Simulation summary

CoNi2Cu3Al6 [Cmmm], neutral Ni-on-Cu antisite (next to 8 Al, 3 Cu and 3 Ni), 24-atom cell | r²SCAN | density of electronic states g(E) within roughly 0.4 eV on either side of the Fermi level 0.300 states/eV per atom | degree of spin polarisation around EF -9.30 % | net magnetic moment of the simulation cell (spin only) 1.936 Bohr magnetons | max. atomic spin moment ms 1.032 Bohr magnetons
ordered Sc2CS0.5Se0.5 [No. 187] | HISS | density of electronic states g(E) within roughly 0.4 eV on either side of the Fermi level 0.012 states/eV per atom
AuCu5Ga2 [I4/mmm], neutral Au-on-Cu antisite (next to 2 Au, 6 Cu and 4 Ga), 32-atom cell | r²SCAN | density of electronic states g(E) within roughly 0.4 eV on either side of the Fermi level 0.285 states/eV per atom
Ga4Pt3IrLa2 [No. 115], neutral missing La atom (v_La), calculated in a cell of 30 atoms | BEEF-vdW | density of electronic states g(E) within roughly 0.4 eV on either side of the Fermi level 0.562 states/eV per atom
In2Rh [No. 123] | vdW-DF3-opt2 | density of electronic states g(E) within roughly 0.4 eV on either side of the Fermi level 0.504 states/eV per atom
Sn2Mn2Cu [No. 51] | DFT-LDA | density of electronic states g(E) within roughly 0.4 eV on either side of the Fermi level 0.743 states/eV per atom | degree of spin polarisation around EF -14.79 % | max. atomic spin moment ms 2.523 Bohr magnetons
In3N2As [No. 156] | r²SCAN | density of electronic states g(E) within roughly 0.4 eV on either side of the Fermi level 0.127 states/eV per atom
Ta2FeBa3O9 [No. 164], neutral missing Ba atom (v_Ba) (site 1 of 2), calculated in a cell of 30 atoms | WC | density of electronic states g(E) within roughly 0.4 eV on either side of the Fermi level 0.022 states/eV per atom | degree of spin polarisation around EF 3.52 % | net magnetic moment of the simulation cell (spin only) 9.99 Bohr magnetons | max. atomic spin moment ms 4.021 Bohr magnetons
Zr5Te6 [No. 164], Te-site Br (Br_Te) (site 3 of 3), 1 in every 18 substituted | GGA-PBEsol | density of electronic states g(E) within roughly 0.4 eV on either side of the Fermi level 0.594 states/eV per atom
GaMnGe [No. 129], Mn-site Zr (Zr_Mn), 12.5% Zr doping | r²SCAN | density of electronic states g(E) within roughly 0.4 eV on either side of the Fermi level 0.453 states/eV per atom | degree of spin polarisation around EF -15.87 % | net magnetic moment of the simulation cell (spin only) 21.85 Bohr magnetons | max. atomic spin moment ms 3.409 Bohr magnetons
Pb3Co2La2GeSi2 [No. 5] | HSE | density of electronic states g(E) within roughly 0.4 eV on either side of the Fermi level 0.295 states/eV per atom | mixing energy relative to LaCoGe2Si and LaCoPb2Si in the I4mm structure 25.91 meV atom⁻¹
Al2Nb5TiC4 [No. 156] | SOGGA | density of electronic states g(E) within roughly 0.4 eV on either side of the Fermi level 0.322 states/eV per atom